DFT results

According to rVV10, CaReBr$_{5}$Cl (space group P1) (lattice fixed to that of CaMnBr$_{5}$Cl) has a largest spin moment on one atom of 1.984 μB.

At the r2SCAN meta-GGA level, TaVGe (space group P4/nmm) shows a resistivity times mean free path, ρλ (along c) of 14.12 10⁻¹⁶ Ω m².

According to r2SCAN meta-GGA, Zr2ZnAl (space group I4/mmm) (remark: doubtful) has a Drude plasma energy (along c) of 2.481 eV.

At the HSE06+D3(BJ) level, wurtzite BeSe (space group P63mc) (remark: doubtful: it includes the strain energy of another functional's geometry) shows a formation energy of -0.9 eV per atom.

At the SevenNet-l3i5 (machine-learned potential) level, MgZn$_{2}$Ga$_{2}$O$_{6}$ (space group R3m) shows a shear modulus (Hill average) of 45.21 GPa, a Young's modulus (Hill average) of 123.2 GPa, an elastic constant C11 of 213.3 GPa, an elastic constant C12 of 142.8 GPa, an elastic constant C13 of 94.70 GPa and an elastic constant C33 of 252.0 GPa.

According to r2SCAN meta-GGA, Al$_{5}$As$_{3}$Sb$_{2}$ (space group Imm2) (remark: without LO-TO splitting) has a highest zone-center phonon of 357 cm⁻¹.

At the DFT (PBEsol) level, Zn4SSe2Te (space group Cm) shows an elastic Debye temperature of 273.4 K.

At the DFT (PBEsol) level, TiCuB (space group P$\bar{3}$m1) shows a lowest optical phonon at the zone centre (negative if imaginary) of 97.13 cm⁻¹.

According to optB88-vdW, LaBr2 (space group R3m) (remark: doubtful: the average over energy may be far from the value at the Fermi level itself, and can even change the other way) has a density of states within about 0.2 eV of the Fermi level of 1.535 states/eV per atom.

At the B1WC level, CdZn$_{3}$Se$_{3}$Te (space group P3m1) (+1.5% uniaxial deformation along [11$\bar{2}$0], cell otherwise fixed) shows a theoretical band gap of 0.6 eV.

According to HSE06 hybrid DFT, AuCrSe$_{2}$ (space group R3m) has a magnetic moment of 0.8 μB per atom.

At the DFT (PBEsol) level, LaVO$_{4}$ (lanthanum orthovanadate) (space group I4$_{1}$/a) (at 1.5 GPa) shows a lowest optical phonon at the zone centre (negative if imaginary) of 104.4 cm⁻¹, a mean electronic relative permittivity of 4.987, a long-wavelength refractive index (mean over directions) of 2.233 and a birefringence (extraordinary less ordinary index) of -0.066.

According to SevenNet-l3i5 (machine-learned potential), Na2PbGeSe4 (space group Cm) (remark: without LO-TO splitting) has a highest zone-center phonon of 256 cm⁻¹.

According to HSE06 hybrid DFT, VFe$_{4}$AlGe$_{2}$ (space group R$\bar{3}$m) (remark: doubtful: it includes the strain energy of another functional's geometry) has a formation energy of 0.2 eV per atom.

At the rSCAN level, Ti2SSeTe2 (space group Pm) shows a density of states within about 0.2 eV of the Fermi level of 0.348 states/eV per atom.

According to SOGGA11, KRbNa2S2 (space group P4mm) has a bulk modulus of 15 GPa.

At the r2SCAN+SOC level, Tl$_{3}$BiSe$_{4}$ (space group I4/mmm) shows a volume of 28 Å³ per atom.

At the r2SCAN meta-GGA level, CdTlPSe (space group R3m) (lattice fixed to that of CdInPSe) shows a mean distance to the nearest neighbour of 2.564 Å and a mean distance from the Tl site to its 4 nearest neighbours of 2.602 Å.

At the PET-OMAD-S (machine-learned potential) level, stannite copper cadmium tin sulphide (+1.2% [001] uniaxial strain) shows a lowest optical phonon at the zone centre (negative if imaginary) of 61.20 cm⁻¹.

According to r2SCAN meta-GGA, Ti$_{2}$Ru$_{2}$C$_{3}$ (space group C2/m) has a density of states within about 0.2 eV of the Fermi level of 0.590 states/eV per atom.

According to MS2, BaPtSb$_{2}$ (space group P2/m) has a theoretical band gap of 0.0 eV.

According to DFT (PBEsol), BiAlO$_{3}$ (space group P4mm) (at 20 GPa) (remark: without LO-TO splitting) has a highest zone-center phonon of 815 cm⁻¹.

At the rVV10 level, LiSe$_{3}$S$_{5}$ (space group P1) shows a density of 3.223 g/cm³, a mean distance to the nearest neighbour of 2.095 Å, a lattice constant a of 5.325 Å, a lattice constant b of 6.621 Å, a lattice constant c of 6.679 Å and a mean distance from Se to its nearest neighbour of 2.083 Å.

At the r2SCAN meta-GGA level, Al$_{3}$AsSb$_{2}$ (space group P3m1) (ε$_{biax}$ = -2.4% in the (0001) plane) shows a theoretical band gap of 0.9 eV.